According to transition-state theory on rev-vdW-DF2//r²SCAN+rVV10, the reaction C6H4N3* + H* → benzotriazole at a full inhibitor layer of benzotriazole (bound by benzotriazole + OH* → C6H4N3* + H2O; 4.2 per nm²) on a-HfO2 (6.7 OH/nm²) (in-plane cell area 1.19 nm²) (remark: r2SCAN+rVV10 missed its lab check on layers' densities and losses; one patch of a glass that a learned potential made) has an Arrhenius E_a,fwd at 250 °C of 0.25 eV, a decadic logarithm of the rate constant for the forward step in s⁻¹ at 250 °C of 10.0, a common logarithm of the rate coefficient for the reverse process (per second) at 250 °C of 11.9, an E_a for desorption of the gaseous product (Arrhenius, 250 °C) of 0.94 eV and a decadic logarithm of the rate constant for release of the gaseous product from the surface in s⁻¹ at 250 °C of 8.4.